DFT results

compound  system  method  remark  solution energy with respect to elemental bulk W [eV]
W atom dissolved interstitially in amorphous Ti42C17N41  seeded in the largest open-volume sites and relaxed, site-averaged  DFT-r2SCAN  not checked against measurements; a learned potential made the glass; the glass settled further at some sites  1.05